Computed values

AlGa3O6 (R3), +1% biaxial strain in the (0001) plane
functional: PBE
electron effective mass: 0.25 mₑ

Pb2ZrNbO6 (P4/mmm), ε_[001] = +3%, uniaxial
functional: PBE
density of electronic states g(E) within roughly 0.2 eV on either side of the Fermi level: 0.363 states/eV per atom
strain energy: 8.717 meV/atom
stress along the uniaxial loading direction (positive for tension): 6.435 GPa

Sn2PtS5Se (P3m1), ε_[0001] = -0.5%, uniaxial
functional: r2SCAN+rVV10
remark: doubtful: it includes the strain energy of another functional's geometry
strain energy: 1.078 meV/atom

CaTiMoO6 (P312), ε_[0001] = +1%, uniaxial
functional: PBEsol
strain energy: 0.257 meV/atom
stress along the uniaxial loading direction (positive for tension): 0.924 GPa